Calculated properties

Q: What does ωB97M-V/SMD//B3LYP-D4 give for the aqueous cleavage of the Si-Si bond of Si(OH)3-SiH3 (a cluster model of silicon) by HF (3 further explicit waters, etchant at 1 mol/L, associative path) (remark: this method missed its lab check)?
A: The gas-phase electronic part of the Gibbs energy barrier at 25 °C is 68.7 kJ/mol, the continuum solvation part of the Gibbs energy barrier at 25 °C is -48.1 kJ/mol, the zero-point part of the Gibbs energy barrier at 25 °C is 2.8 kJ/mol, the thermal enthalpy part of the Gibbs energy barrier at 25 °C is 0.3 kJ/mol and the entropic (-TΔS) part of the Gibbs energy barrier at 25 °C is 47.8 kJ/mol.

Q: What does DFT-HSE06 give for Sn on the Ti site (Sn$_{\mathrm{Ti}}$) in anatase TiO$_2$ (#141) (minimum-energy configuration at every charge state) (remark: the supercell may bias an open shell's anisotropy; not checked against measurements)?
A: The transition level above the valence band top at a hydrostatic volume change of -1.5% (+1/0) is 0.575 eV, the transition level above the valence band top at -2% biaxial strain in the (001) plane (+1/0) is 0.581 eV and the transition level above the valence band top at -1% strain under uniaxial stress along [100] in the most favourable orientation (+1/0) is 0.629 eV.

Task: estimate the LAK on r²SCAN geometries result for a Ga atom (bonded to 5 O; 2.85 Å from the defect) at interstitial H (charge -1; as H on metal; nearest metals Zn at 1.6 Å, Zn at 1.7 Å, In at 2.6 Å, Ga at 2.9 Å and Zn at 3.2 Å) in amorphous oxide with a metal composition of In:Ga:Zn = 2:1:1 (remark: such values missed their lab check; a learned potential made the glass; usually not the lowest form at this charge; includes a lasting rearrangement of the glass).
Answer: quadrupole coupling C_Q of ⁷¹Ga 23.6 MHz

Task: estimate the PBEsol ΔSCF on r²SCAN+rVV10 geometries result for a Cl atom (bonded to Ir of the surface) of reacted SiMe3Cl (split into C3H9Si (on O) and Cl (on Ir)) on Ir(111)-(2×2) with 0.25 ML of O in fcc sites (coverage = 0.98/nm2) (remark: its lab check passed, but had no case like this; other products may be lower).
Answer: core-level Cl 2p3/2 binding energy (from the Fermi level, calibrated to one measured line) 197.21 eV

Q: What does HSE06 on r²SCAN geometries give for a Zn atom (neighbours O at 1.89, 1.97 and 2.01 Å; nearest metal Zn at 2.58 Å; 2.1 Å from the defect) at an O vacancy (charge +1; the missing O was bonded to 4 Zn; nearest metals Zn at 1.6 Å, Zn at 2.1 Å, Zn at 2.7 Å, Zn at 2.7 Å and Ga at 3.2 Å) in a-GaZnO (Ga:Zn = 1:5) (remark: a learned potential made the glass; this form is never the stable one in HSE06)?
A: The net s spin on the atom (in its PAW sphere) is 0.060 electrons, the net p spin on the atom (in its PAW sphere) is 0.066 electrons and the net d spin on the atom (in its PAW sphere) is 0.005 electrons.

Task: estimate the ωB97X-D3(BJ) result for the gas-phase reaction C6H5NH2 + Si(NH2)4 → NH3 + Si(NH2)3(NHC6H5) (second reactant: a molecular model of an amino group; surface modeled: silicon nitride).
Answer: reaction entropy at 298 K and 1 bar -9.7 J/(mol K) and zero-point contribution to the reaction enthalpy -4.2 kJ/mol

Task: estimate the r²SCAN+rVV10//rev-vdW-DF2 result for the decomposition of the HI adsorbate to H and I adatoms on ruthenium (0001) (remark: not checked against measurements).
Answer: reaction energy (each species adsorbed separately) -2.64 eV

Q: What does LAK ΔSCF on r²SCAN geometries give for a Zn atom (neighbours O at 1.89, 2.00, 2.01 and 2.14 Å; nearest metal Zn at 3.10 Å) in amorphous InGaZnO4 (defect-free, quenched sample 6) (remark: not checked against measurements; a learned potential made the glass)?
A: The core-level Zn 2p binding-energy shift (relative to its element's mean in the defect-free film) is -0.26 eV.

Q: What does ωB97X-D3(BJ) give for the gas-phase protonolysis TS for Co(CH$_2$CHCH$_2$)(CO)$_3$ + N$_2$H$_4$ → Co(NH$_2$NH)(CO)$_3$ + CH$_3$CHCH$_2$ (reaction path with 2S+1 = 1)?
A: The magnitude of the imaginary frequency is 1361 cm-1 and the total Hirshfeld charge on the first reactant's atoms is -0.05 e.

Q: What does HISS give for interstitial H near the interfaces of HfO$_2$ over SiO$_2$ on Si(110) (2.7 Å into the amorphous SiO2 from interface 3, the second interface of SiO2 with HfO2, bonded to 1 O at charge +1, bonded to 1 Hf at charge -1) (remark: one site in one model; one charge is only metastable; its depth differs with its charge; the same calculation in HSE06 missed its lab check)?
A: The transition level above valence band of Si (+1/0) is 2.31 eV.

Task: estimate the DFT-r2SCAN result for an ordered alloy with Ge on 1 of 32 Si sites in Si (Fd-3m) (neutral Si31Ge cell of symmetry I-43m, in tension along [111], other stresses relaxed).
Answer: transverse strain (perpendicular to the load and to [1-10], at 1% tensile strain) -0.2 %, transverse strain (perpendicular to the load and to [1-10], at 2.5% tensile strain) -0.4 %, transverse strain (perpendicular to the load and to [1-10], at 5% tensile strain) -0.7 %, transverse strain (perpendicular to the load and to [1-10], at 7.5% tensile strain) -1.0 %, transverse strain (perpendicular to the load and to [1-10], at 10% tensile strain) -1.2 % and transverse strain (perpendicular to the load and to [1-10], at 12.5% tensile strain) -1.4 %

Q: What does r²SCAN+rVV10//rev-vdW-DF2 give for cyclo[CH$_2$CH$_2$CH$_2$CH$_2$CHCH]* → cyclo[CH$_2$CH$_2$CH$_2$CHCHCH]* + H* on Mo(110) (remark: the same calculation in rev-vdW-DF2 missed its lab check)?
A: The activation barrier from the adsorbed reactant is 0.24 eV and the energy of the transition state relative to the gas-phase reactant is -1.77 eV.

Task: estimate the scalar-relativistic MP2 result for an isolated neutral Ga–Zr atom pair (lowest electronic state found, relative to the separated-atom limit) (remark: not checked against measurements).
Answer: interaction energy (2 Å apart) 1.109 eV, interaction energy (2.2 Å apart) -0.754 eV and interaction energy (2.4 Å apart) -1.429 eV

Task: estimate the r²SCAN ΔSCF result for an O atom (neighbours Zn at 1.93 Å (which has 4 O), Ga at 1.96 Å (4 O), In at 2.14 Å (5 O), In at 2.58 Å (6 O); 2.04 Å from the defect) at an O vacancy holding one H (charge -1; as H on metal; the missing O was bonded to 1 In, 2 Ga and 1 Zn; nearest metals Ga at 1.8 Å, In at 2.0 Å, In at 2.2 Å, Zn at 2.5 Å and In at 3.2 Å) in amorphous oxide with a metal composition of In:Ga:Zn = 1:2:1 (remark: not checked against measurements; a learned potential made the glass; the structure isn't a minimum in HSE06; metals trap two of the electrons, and in HSE06 such forms are almost never as stable as charge +1; without the cell's charged background, about 0.2 eV higher per unit of positive charge).
Answer: core-level O 1s binding-energy shift (relative to its element's mean in the defect-free film) -0.95 eV

Q: What does HSE06 on r²SCAN geometries give for an In atom (neighbours O at 2.03, 2.16, 2.16, 2.16 and 2.20 Å; nearest metal In at 2.98 Å; 2.66 Å from the defect) at an O vacancy (charge +1; the missing O was bonded to 3 In; nearest metals In at 1.9 Å, In at 2.1 Å, In at 2.7 Å, Zn at 3.2 Å and In at 3.6 Å) in amorphous oxide with a metal composition of In:Ga:Zn = 3:1:1 (remark: not checked against measurements; a learned potential made the glass; this method's Ga and In couplings were 30 to 70% too small in two measured radicals; the isotropic part lacks core polarization; this form is never the stable one in HSE06)?
A: The isotropic ¹¹⁵In hyperfine coupling is -17.0 MHz, the principal ¹¹⁵In hyperfine value (smallest in size) is -16.3 MHz, the principal ¹¹⁵In hyperfine value (middle in size) is -16.8 MHz and the principal ¹¹⁵In hyperfine value (largest in size) is -17.9 MHz.

Q: What does DFT-HSE06 give for a Si dangling bond (backed by one Ge, one O and one Si) with added O near the interface of HfO2/SiO2 on Si0.75Ge0.25(001) strained to Si (0.6 Å inside Si$_{0.75}$Ge$_{0.25}$ from interface 1, the top Si$_{0.75}$Ge$_{0.25}$ (001) surface capped by SiO$_2$) (remark: one site in one model)?
A: The net spin moment (charge state 0) is 1 μB, the length of the O atom's shortest bond, to Si (charge state 0) is 1.544 Å, the intrinsic atomic orbital (IAO) charge of the O atom (charge state 0) is -0.91 e and the largest Hirshfeld spin of one atom, on O (charge state 0) is 0.16 μB.